Computed values

SnTiN2Cl2 [Pmm2] / DFT (LDA) (remark: doubtful) / mean electron mass: 0.75 m_e
α-GaAsO₄ [P3₁21], -1% biaxial strain parallel to (0001) / DFT (PBE) / mean electron mass: 0.44 m_e
ordered W₀.₂₅Mo₀.₇₅Te₂ [P6̄m2] / rev-vdW-DF2 / mean electron mass: 0.49 m_e
LiBSiS₄ [I4̄] / DFT (PBEsol) / mean electron mass: 0.50 m_e
half-Heusler FeTaSb / WC / mean electron mass: 0.34 m_e
Sr2TiSnO6 [I4/m], at 6 GPa / mBJ / mean electron mass: 0.74 m_e
Sn₃MgO₄ [P4mm] / r2SCAN+rVV10 / mean electron mass: 0.48 m_e
AlGa₂In₃P₆ [Cm], +2% [100] uniaxial strain / PBEsol+D3(BJ) / mean electron mass: 0.09 m_e
Bi2FeAlO6 [Pmm2] / rev-vdW-DF2 (remark: not the ground state; doubtful) / mean electron mass: 2.23 m_e
Hf2SiN4 [Cc] / DFT (LDA) / mean electron mass: 1.31 m_e
ScGe₂SbTe₅ [P3m1], -1.6% biaxial strain parallel to (0001) / rVV10 (remark: doubtful) / mean electron mass: 1.02 m_e
ordered Ge₀.₅Si₀.₅O₂ [I4̄] / DFT (PBE) / mean electron mass: 0.56 m_e
Y4Sc3InN8 [P2/m] / DFT (PBE) (remark: doubtful) / mean electron mass: 0.24 m_e
BaSrZr2O6 [Pmm2], -1.5% biaxial strain in the (001) plane / LAK / mean electron mass: 0.76 m_e
AlGaAsP [Cm], +3% axial strain along [100] at fixed cross-section / DFT (r2SCAN) (remark: doubtful) / mean electron mass: 0.37 m_e
NaZnCO3F [P-6m2], at 2 GPa / vdW-DF-cx / mean electron mass: 0.43 m_e
Ga₄Zn₃Mg₃N₈ [C2] / DFT (PBE) / mean electron mass: 0.13 m_e
chalcopyrite ZnSiP₂ / WC / mean electron mass: 0.34 m_e; vs expt.: electron mass 0.11 m_e
SnTiPb₂O₆ [P4/mmm], in the Ca₂TiSnO₆ lattice / DFT (PBE) (remark: doubtful) / mean electron mass: 0.69 m_e
NbTaNa₂O₆ [P4/mmm], sheared by +1.12% between the [001] and [100] axes / DFT (PBE) (remark: doubtful) / mean electron mass: 0.40 m_e
W4S7Te [Cm], -1.6% uniaxial strain along [100] / GFN1-xTB (tight binding) / mean electron mass: 0.70 m_e
Li2TaNbO6 [R-3] / DFT (PBEsol) / mean electron mass: 0.60 m_e
ZrPb4Ge5 [I-4] / LAK (remark: doubtful: the gap is so narrow that the bands may be inverted) / mean electron mass: 0.31 m_e
alpha-quartz SiO2 [P3221] / DFT (PBE) / mean electron mass: 0.75 m_e; vs expt.: SiO2 (amorphous): electron mass 0.5 m_e (film, tunnelling effective mass, thermally grown thin oxide, Fowler-Nordheim tunnelling)